LAK on r2SCAN geometries gives an In atom (neighbours O at 2.04, 2.13, 2.15 and 2.52 Å; nearest metal Ga at 2.92 Å; 2.04 Å from the defect) with the most spin in its sphere at an O vacancy (charge +1; the missing O was bonded to 2 In, 1 Ga and 1 Zn; nearest metals In at 2.0 Å, In at 2.0 Å, Ga at 2.2 Å, Zn at 2.5 Å and Zn at 3.6 Å) in amorphous InGaZnO_x (In/Ga/Zn molar ratio 1/3/2) (remark: not checked against measurements; a learned potential made the glass; the isotropic part lacks core polarization; this form is never the stable one in HSE06) an a<sub>iso</sub>(¹¹⁵In) of 3895 MHz, a weakest principal hyperfine coupling to the indium-115 nucleus of 3814 MHz, a middle eigenvalue of the In-115 hyperfine matrix (ordered by magnitude) of 3819 MHz and a ¹¹⁵In HFCC (largest-magnitude principal component) of 4053 MHz.

r2SCAN meta-GGA predicts that the rock-salt TiC(001) / bcc Mo(110) junction (stacking from bottom to top, 5:7 coincidence cell, strain ≤ 1.5%, close-packed rows rotated by 9° from one crystal to the next) (remark: this method missed its lab check; an idealized interface) has a W<sub>adh</sub> for TiC (bottom)/Mo (top) of 3.43 J/m².

ωB97M-V/SMD//B3LYP-D4 with no outer waters predicts that the aqueous conversion of [Ge(C6H4O2)(OH)2(H2O)] (trigonal bipyramidal, singlet, ligand bound by 2 phenolic O) to [Ge(C6H5O2)(OH)3] (tetrahedral, singlet, ligand bound by 1 phenolic O, protonated at phenolic O) (balanced by liquid water; ligand, in any protonation state: catecholate) (remark: not checked against measurements) has a standard free energy change ΔG° at 25 °C of 7.3 kJ mol⁻¹.

RPBE//r2SCAN+rVV10 gives the reaction Al* + 3 F* + 3 Zn(C2H5)2(g) → Al vacancy + Al(C2H5)3(g) + 3 ZnF(C2H5)(g) at a top Al atom (originally bonded to 5 F) on α-AlF<sub>3</sub>(01-12) at its fivefold-coordinated site (cell area 1.92 nm²) (remark: r2SCAN+rVV10 missed its lab check on which materials etch) an overall reaction energy per atom removed of 5.38 eV.

scalar-relativistic ωB97M-V gives the isolated neutral Y–Y diatomic system (lowest-energy state found, classical scattering from the repulsive branch, as a function of c.m. collision energy) (remark: not checked against measurements) a momentum-transfer cross section at 100 eV of 5.05 Å², a momentum-transfer cross section at 300 eV of 3.13 Å², a momentum-transfer cross section at 1000 eV of 1.64 Å² and a momentum-transfer cross section at 3000 eV of 0.850 Å².

r2SCAN meta-GGA predicts that a defect pair of substitutional carbon on the oxygen site and substitutional nitrogen on the oxygen site in quartz (SiO<sub>2</sub>) in P3<sub>2</sub>21 (in the q = +1 charge state) has an average Bader charge of 2 O atoms 3.1 Å from the defect center of -1.61 e, a net atomic charge from Bader analysis for one O atom 3.3 Å from the center of the defect of -1.61 e, an average Bader charge of 2 O atoms 3.6 Å from the defect center of -1.60 e, a net atomic charge from Bader analysis for one O atom 3.9 Å from the center of the defect of -1.61 e and a net atomic charge from Bader analysis for one O atom 4.3 Å from the center of the defect of -1.61 e.

HSE06 + transition-state theory with r2SCAN prefactors predicts that interstitial hydrogen in amorphous indium gallium oxide (In:Ga = 1:1) (model 7 (180 atoms/cell)) (remark: a learned potential made the glass; the activation energy is too high, to judge by measurements) has an E<sub>a</sub>(D) of the defect (q = +1, 100–400 °C) of 1.64 eV and a base-10 logarithm of the diffusivity prefactor D<sub>0</sub> in cm²/s in the +1 charge state, 100–400 °C of -0.9.

r2SCAN + Boltzmann transport with a constant mean free path gives La1 Ru1 Si3 in I4mm (after r2SCAN structural relaxation) (remark: not checked against measurements) a three-axis average of the transverse orbital MR at a field-mean free path product of 100 T nm of 0.53 %, a three-axis average of the transverse orbital MR at a field-mean free path product of 1000 T nm of 23 %, an orbital contribution to the longitudinal magnetoresistance at Bλ = 100 T nm, averaged over x, y and z of 0.13 % and an orbital contribution to the longitudinal magnetoresistance at Bλ = 1000 T nm, averaged over x, y and z of 4.9 %.

DFT (PBEsol) predicts that Sn-doped, O-deficient polar orthorhombic Pca2_1 ZrO<sub>2</sub> with Sn on 3.12% of cation sites and uncompensated vacancies on 1.56% of O sites (stress-free, single Zr<sub>31</sub>SnO<sub>63</sub> special quasirandom structure, collective polarization reversal through the Pbcm intermediate with oxygen crossing the cation planes) (remark: not checked against measurements) has a polarization reversal barrier of 126.0 meV per formula unit, a reaction energy of polarization switching, E<sub>final</sub> − E<sub>initial</sub>, without dopant rearrangement of -0.1 meV per formula unit and a switched charge density along c divided by two (P<sub>s</sub>) of 65.8 μC/cm2.

r2SCAN meta-GGA predicts that a Ga atom (with a share of the trapped electrons; neighbours O at 1.84, 1.84 and 1.94 Å; nearest metal In at 2.70 Å; 3.44 Å from the defect) at interstitial H (charge -1; as a hydroxyl; nearest metals In at 2.6 Å, In at 2.8 Å, Ga at 2.9 Å, Ga at 3.0 Å and Ga at 3.4 Å) in non-crystalline In-Ga oxide of metal composition In:Ga = 1:2 (remark: a learned potential made the glass; metals trap two of the electrons, and in HSE06 such forms are almost never as stable as charge +1) has an excess s-electron population in the atomic sphere over that of the same atom in the absence of the defect of 0.06.

PBEsol (partly with r2SCAN force constants) + T-matrix and Boltzmann transport predicts that substitutional indium on the zinc site in zincite (ZnO) (charge state +1, free-carrier scattering neglected, defect concentration 1 × 10²⁰ cm⁻³, directionally averaged) (remark: the same calculation in r2SCAN missed its lab check on dopants that give free carriers) has a κ<sub>lat</sub> at 300 K with the defects modeled as pure mass disorder of 39.8 W m-1 K-1.

r2SCAN meta-GGA gives Na1 O4 Pd3 in Pm-3n (after r2SCAN structural relaxation) a mean Fermi velocity v<sub>F</sub> of 3.64 ×10⁵ m/s.

HSE06 on r2SCAN geometries gives an O atom (bonded to 3 In and 1 Zn; 3.12 Å from the defect) at interstitial H (charge -1; as a hydroxyl; nearest metals Zn at 2.6 Å, In at 2.7 Å, In at 2.7 Å, In at 2.7 Å and In at 2.9 Å) in amorphous InGaZnO<sub>4</sub> cooled from the melt at 270 K/ps (remark: such values missed their lab check; a learned potential made the glass; it may ionize in a larger cell; metals trap two of the electrons, and in HSE06 such forms are almost never as stable as charge +1) a C_Q (e²qQ/h) of ¹⁷O of -2.56 MHz.

r2SCAN+rVV10 gives a substrate-free HfO<sub>2</sub> film 6 cation layers thick, cut parallel to the (100) plane of the monoclinic P21/c crystal (each surface carrying 4 added H<sub>2</sub>O per 27 Å²) (remark: not checked against measurements) an interlayer spacing between cation layers 1 and 2 (numbered from the surface, averaged over both faces) of 2.243 Å, an interlayer spacing between cation layers 2 and 3 (numbered from the surface, averaged over both faces) of 2.781 Å and an interlayer spacing between cation layers 3 and 4 (numbered from the surface, averaged over both faces) of 2.241 Å.

RPBE + transition-state theory with a kT/h prefactor predicts that an O vacancy near the interface of SiO2 on the polar faces of GaN (6.1 Å into the amorphous SiO2 from interface 1, the Ga face, (0001), of GaN against SiO2, total charge 0, reaction: Si-Si + H2O → Si-OH + H-Si) (remark: one path at one site in one model; may include a change elsewhere in the stack; not checked against measurements) has a log10 of the ZPE-corrected forward rate constant in s⁻¹ at 125 °C of 0.7, a log10 of the ZPE-corrected forward rate constant in s⁻¹ at 400 °C of 5.9, a zero-point-corrected log10 of the reverse reaction rate in s⁻¹ at 125 °C of -31.7 and a zero-point-corrected log10 of the reverse reaction rate in s⁻¹ at 400 °C of -13.3.

ωB97M-V/C-PCM//B3LYP-D4 with no outer waters gives the aqueous complexation reaction [In(H<sub>2</sub>O)<sub>6</sub>]³⁺ + CH<sub>2</sub>N<sub>5</sub>⁻ = [In(CH<sub>3</sub>N<sub>5</sub>)(OH)(H<sub>2</sub>O)<sub>4</sub>]²⁺ + H<sub>2</sub>O (ligand, in any protonation state: 5-aminotetrazolate) (remark: the same calculation in ωB97M-V/SMD missed its lab check) a common logarithm of the equilibrium binding constant at 25 °C of 21.5.